Task: estimate the r²SCAN+rVV10 result for Al0.67Sc0.33N (wurtzite), B content 16.7% of cation sites ((0001) epitaxial film, -3% biaxial strain, alloy modeled by one Al24Sc16B8N48 SQS).
Answer: mean basal-plane Born effective charge of N (⊥ c) -2.81 e and mean Z*_33 of N (3 ∥ c) -2.83 e

Task: estimate the r²SCAN+rVV10 result for wurtzite AlN with Mg on 16.7% of the cation sites and Zr on 16.7% of the cation sites ((0001) film at -1% biaxial strain, one quasi-random Al32Mg8Zr8N48 cell).
Answer: mean basal-plane Born effective charge of N (⊥ c) -2.69 e and mean Z*_33 of N (3 ∥ c) -2.85 e

Q: What does r²SCAN+rVV10 give for wurtzite AlN with 16.7% Zn and 16.7% Si on the cation sublattice ((0001) epitaxial film, -1% biaxial strain, alloy modeled by one Al32Zn8Si8N48 SQS)?
A: The mean basal-plane Born effective charge of N (⊥ c) is -2.54 e and the mean Z*_33 of N (3 ∥ c) is -2.67 e.

Q: What does r²SCAN+rVV10 give for wurtzite GaN with 25% Mg and 25% Si on the cation sublattice (zero external stress, random alloy modelled by one Ga24Mg12Si12N48 SQS)?
A: The mean basal-plane Born effective charge of N (⊥ c) is -2.57 e and the mean Z*_33 of N (3 ∥ c) is -2.68 e.

Task: estimate the r²SCAN+rVV10 result for wurtzite GaN with 8.33% Zn and 4.17% Ta on the cation sublattice (zero external stress, random alloy modelled by one Ga42Zn4Ta2N48 SQS).
Answer: mean basal-plane Born effective charge of N (⊥ c) -2.65 e and mean Z*_33 of N (3 ∥ c) -2.79 e

Q: What does r²SCAN+rVV10 give for wurtzite GaN with 8.33% Li and 16.7% Hf on the cation sublattice (zero external stress, random alloy modelled by one Ga36Hf8Li4N48 SQS)?
A: The mean basal-plane Born effective charge of N (⊥ c) is -2.69 e and the mean Z*_33 of N (3 ∥ c) is -2.87 e.

Task: estimate the r²SCAN+rVV10 result for wurtzite AlN with 16.7% Ca and 16.7% Zr on the cation sublattice ((0001) epitaxial film, +3% biaxial strain, alloy modeled by one Al32Ca8Zr8N48 SQS).
Answer: mean basal-plane Born effective charge of N (⊥ c) -2.75 e and mean Z*_33 of N (3 ∥ c) -2.94 e

Task: estimate the r²SCAN+rVV10 result for wurtzite AlN with 8.33% Li and 8.33% Ta on the cation sublattice (zero external stress, random alloy modelled by one Al40Li4Ta4N48 SQS).
Answer: mean basal-plane Born effective charge of N (⊥ c) -2.56 e and mean Z*_33 of N (3 ∥ c) -2.81 e

Task: estimate the r²SCAN+rVV10 result for wurtzite AlN with 8.33% Ca and 8.33% Hf on the cation sublattice ((0001) epitaxial film, +3% biaxial strain, alloy modeled by one Al40Ca4Hf4N48 SQS).
Answer: mean basal-plane Born effective charge of N (⊥ c) -2.63 e and mean Z*_33 of N (3 ∥ c) -2.86 e

Q: What does r²SCAN+rVV10 give for wurtzite GaN with 25% Be and 25% Si on the cation sublattice (zero external stress, random alloy modelled by one Ga24Be12Si12N48 SQS)?
A: The mean basal-plane Born effective charge of N (⊥ c) is -2.55 e and the mean Z*_33 of N (3 ∥ c) is -2.67 e.

Task: estimate the r²SCAN+rVV10 result for wurtzite AlN with 12.5% Ga and 12.5% Lu on the cation sublattice (zero external stress, random alloy modelled by one Al36Ga6Lu6N48 SQS).
Answer: mean basal-plane Born effective charge of N (⊥ c) -2.61 e and mean Z*_33 of N (3 ∥ c) -2.76 e

Q: What does r²SCAN+rVV10 give for wurtzite GaN with Mg on 25% of the cation sites and Zr on 25% of the cation sites (stress-free, one quasi-random Ga24Mg12Zr12N48 cell)?
A: The mean basal-plane Born effective charge of N (⊥ c) is -2.80 e and the mean Z*_33 of N (3 ∥ c) is -3.00 e.

Q: What does r²SCAN+rVV10 give for wurtzite AlN with Be on 8.33% of the cation sites and Si on 8.33% of the cation sites (stress-free, one quasi-random Al40Be4Si4N48 cell)?
A: The mean basal-plane Born effective charge of N (⊥ c) is -2.52 e and the mean Z*_33 of N (3 ∥ c) is -2.68 e.

Task: estimate the r²SCAN+rVV10 result for wurtzite AlN with 16.7% Mg and 16.7% Si on the cation sublattice ((0001) epitaxial film, -1% biaxial strain, alloy modeled by one Al32Mg8Si8N48 SQS).
Answer: mean basal-plane Born effective charge of N (⊥ c) -2.52 e and mean Z*_33 of N (3 ∥ c) -2.65 e

Q: What does r²SCAN+rVV10 give for wurtzite Al0.75Sc0.25N with substitutional Zn on 18.8% of cations, charge-compensated by N vacancies on 6.25% of the N sublattice (zero external stress, random alloy modelled by one Al27Sc12Zn9N45 SQS)?
A: The mean basal-plane Born effective charge of N (⊥ c) is -2.67 e and the mean Z*_33 of N (3 ∥ c) is -2.85 e.

Q: What does r²SCAN+rVV10 give for silicon-doped wurtzite Al0.67Sc0.33N (18.8% of the cation sites) with 6.25% compensating cation vacancies (zero external stress, random alloy modelled by one Al20Sc16Si9N48 SQS)?
A: The mean basal-plane Born effective charge of N (⊥ c) is -2.76 e and the mean Z*_33 of N (3 ∥ c) is -2.89 e.

Task: estimate the r²SCAN+rVV10 result for wurtzite GaN with 8.33% Ca and 8.33% Zr on the cation sublattice ((0001) epitaxial film, -2% biaxial strain, alloy modeled by one Ga40Ca4Zr4N48 SQS).
Answer: mean basal-plane Born effective charge of N (⊥ c) -2.71 e and mean Z*_33 of N (3 ∥ c) -2.88 e

Task: estimate the r²SCAN+rVV10 result for wurtzite AlN with Ca on 16.7% of the cation sites and Hf on 16.7% of the cation sites ((0001) film at -1% biaxial strain, one quasi-random Al32Ca8Hf8N48 cell).
Answer: mean basal-plane Born effective charge of N (⊥ c) -2.70 e and mean Z*_33 of N (3 ∥ c) -2.82 e

Task: estimate the r²SCAN+rVV10 result for wurtzite AlN with 8.33% Zn and 8.33% Si on the cation sublattice ((0001) epitaxial film, 0% biaxial strain, alloy modeled by one Al40Zn4Si4N48 SQS).
Answer: mean basal-plane Born effective charge of N (⊥ c) -2.53 e and mean Z*_33 of N (3 ∥ c) -2.69 e

Q: What does r²SCAN+rVV10 give for wurtzite GaN with 16.7% Mg and 16.7% Ti on the cation sublattice (zero external stress, random alloy modelled by one Ga32Mg8Ti8N48 SQS)?
A: The mean basal-plane Born effective charge of N (⊥ c) is -2.72 e and the mean Z*_33 of N (3 ∥ c) is -2.87 e.

Task: estimate the r²SCAN+rVV10 result for wurtzite AlN with Be on 8.33% of the cation sites and Ti on 8.33% of the cation sites (stress-free, one quasi-random Al40Be4Ti4N48 cell).
Answer: mean basal-plane Born effective charge of N (⊥ c) -2.58 e and mean Z*_33 of N (3 ∥ c) -2.79 e

Q: What does r²SCAN+rVV10 give for wurtzite AlN with 25% Mg and 12.5% Ta on the cation sublattice ((0001) epitaxial film, -3% biaxial strain, alloy modeled by one Al30Mg12Ta6N48 SQS)?
A: The mean basal-plane Born effective charge of N (⊥ c) is -2.57 e and the mean Z*_33 of N (3 ∥ c) is -2.73 e.

Q: What does r²SCAN+rVV10 give for wurtzite GaN with 12.5% Ca and 12.5% Si on the cation sublattice (zero external stress, random alloy modelled by one Ga36Ca6Si6N48 SQS)?
A: The mean basal-plane Born effective charge of N (⊥ c) is -2.67 e and the mean Z*_33 of N (3 ∥ c) is -2.76 e.

Q: What does r²SCAN+rVV10 give for wurtzite AlN with 16.7% Zn and 16.7% Zr on the cation sublattice ((0001) epitaxial film, +1% biaxial strain, alloy modeled by one Al32Zn8Zr8N48 SQS)?
A: The mean basal-plane Born effective charge of N (⊥ c) is -2.72 e and the mean Z*_33 of N (3 ∥ c) is -2.91 e.